First-principles data

[hybrid DFT (HSE06)] hexagonal La2O3 (space group P-3m1), Sr on La's site next to a vacancy of O, charge 0, spin 1/2, on the O site with 6 La at a mean 2.73 Å, about Cs symmetry, nucleus: La with 7 O at 2.35 to 2.73 Å, 5.52 Å from the atom with the most spin (remark: the isotropic part lacks core polarization): ¹³⁹La isotropic hyperfine coupling constant = 9.92 MHz, ¹³⁹La dipolar hyperfine term A_dip (A∥ = A_iso + 2A_dip) = 0.16 MHz